Calculated properties

compound, space group, functional, result
(NHS4Cl2)(Cl2), P1, r²SCAN+D4, ρ 1.86 g/cm3; formation energy ΔEcp relative to the most competing phases 227 meV/atom
V3LiO2N2, P6_3/mmc, r2SCAN, ρ 5.51 g/cm3; formation energy ΔEcp relative to the most competing phases -2 meV/atom; E_coh 5.83 eV per atom; electronic DOS g(EF) 0.08 per eV per atom
Mn2NiBe3, P63/mmc, r2SCAN, ρ 5.42 g/cm3; formation energy ΔEcp relative to the most competing phases -63 meV/atom; E_coh 4.09 eV per atom; electronic DOS g(EF) 0.04 per eV per atom
MoH2S2, P-6m2, r²SCAN+rVV10, ρ 3.48 g/cm3; formation energy ΔEcp relative to the most competing phases 16 meV/atom; E_coh 3.95 eV per atom
SnFe2Li3O6, P-1, r²SCAN+U, ρ 4.95 g/cm3; formation energy ΔEcp relative to the most competing phases 37 meV/atom
TaBi4O8Cl, P4/mmm, r2SCAN, ρ 9.26 g/cm3; formation energy ΔEcp relative to the most competing phases 67 meV/atom; E_coh 4.70 eV per atom
Mg2LiPS, P3m1, r2SCAN, ρ 1.99 g/cm3; formation energy ΔEcp relative to the most competing phases 104 meV/atom
MnBF6, P-1, r²SCAN+U+rVV10, ρ 3.18 g/cm3; formation energy ΔEcp relative to the most competing phases 12 meV/atom
Ni3HfB4, P6_3/m, PBE, ρ 8.76 g/cm3; formation energy ΔEcp relative to the most competing phases 162 meV/atom; E_coh 6.10 eV per atom; electronic DOS g(EF) 0.37 per eV per atom
ReScRb2O6, P-31c, r2SCAN, ρ 5.10 g/cm3; formation energy ΔEcp relative to the most competing phases 121 meV/atom; E_coh 5.36 eV per atom
NiBO3, C2/c, r²SCAN+rVV10, ρ 5.08 g/cm3; formation energy ΔEcp relative to the most competing phases 50 meV/atom; E_coh 5.75 eV per atom; electronic DOS g(EF) 0.26 per eV per atom
Mn5Se6, R-3m, r2SCAN, ρ 5.50 g/cm3; formation energy ΔEcp relative to the most competing phases 62 meV/atom; E_coh 3.65 eV per atom; electronic DOS g(EF) 0.18 per eV per atom